Computed values

LDA gives hexagonal magnesium diboride a density of states within about 0.2 eV of the Fermi level of 0.230 states/eV per atom and a mean Fermi velocity of 8.489 10⁵ m/s.
GGA-PBE predicts that trigonal Al$_{2}$GaSrSi (P$\bar{3}$m1, No. 164) has a density of states within about 0.2 eV of the Fermi level of 0.306 states/eV per atom.
GGA-PBEsol gives a (100) slab of CuNi (thickness ≈ 8 Å, indexed as {111} in the underlying cubic cell, Fe substituted for the outermost Cu) (remark: doubtful) a density of states within about 0.2 eV of the Fermi level of 1.062 states/eV per atom and a largest spin moment on one atom of 2.820 μB.
GGA-PBEsol gives the (010) surface of Ni3Te2 (P21/m) (3.7 Å film) a density of states within about 0.2 eV of the Fermi level of 0.838 states/eV per atom.
GGA-PBEsol gives the (110) surface of Nb2Mo3 (C2/m) (12.7 Å film) a density of states within about 0.2 eV of the Fermi level of 0.785 states/eV per atom.
GGA-PBEsol gives the (001) surface of Fe2CoNi (Cmcm) (6.1 Å film) a density of states within about 0.2 eV of the Fermi level of 0.887 states/eV per atom, a spin polarisation near the Fermi level of -60.81 % and a largest spin moment on one atom of 2.856 μB.
GGA-PBE predicts that tetragonal cupric oxide (P4$_{2}$/mmc, No. 131) has a density of states within about 0.2 eV of the Fermi level of 0.541 states/eV per atom and a mean Fermi velocity of 3.064 10⁵ m/s.
r²SCAN predicts that the (10$\bar{1}$0) face of rhombohedral VTaC$_{2}$ (R$\bar{3}$m, No. 166) (slab thickness = 4.4 Å) has a density of states within about 0.2 eV of the Fermi level of 0.652 states/eV per atom.
GGA-PBEsol gives the (001) face of orthorhombic YbSi (Cmcm, No. 63) (slab thickness = 5.8 Å) (remark: doubtful: two programs disagree under PBEsol) a density of states within about 0.2 eV of the Fermi level of 1.006 states/eV per atom.
GGA-PBEsol gives the (11$\bar{2}$0) face of CuPt-type GaAs$_{0.5}$Sb$_{0.5}$ (slab thickness = 6.2 Å) (remark: doubtful) a density of states within about 0.2 eV of the Fermi level of 0.076 states/eV per atom.
LDA predicts that HfSTe (P3m1) has a density of states within about 0.2 eV of the Fermi level of 0.233 states/eV per atom and a mean Fermi velocity of 3.953 10⁵ m/s.
RPBE gives Zr4CoAu (I422) a density of states within about 0.2 eV of the Fermi level of 1.283 states/eV per atom.
GGA-PBE predicts that a (100) slab of SnCu$_{2}$Ag (thickness t ≈ 9 Å (ordered-cell indices), In substitution at the outermost Sn sites) has a density of states within about 0.2 eV of the Fermi level of 0.395 states/eV per atom.
LDA gives a 2D sheet of orthorhombic titanium(III) oxychloride (Pmmn, No. 59) (number of layers: 2) a density of states within about 0.2 eV of the Fermi level of 0.514 states/eV per atom.
GGA-PBEsol predicts that a (100) slab of ordered W$_{0.5}$Mo$_{0.5}$Si$_{2}$ (~8 Å thick ({001} of the parent tetragonal lattice)) has a density of states within about 0.2 eV of the Fermi level of 0.566 states/eV per atom.
WC predicts that the (111) face of cubic gold (Im$\bar{3}$m, No. 229) (slab thickness = 17.8 Å) has a density of states within about 0.2 eV of the Fermi level of 0.306 states/eV per atom.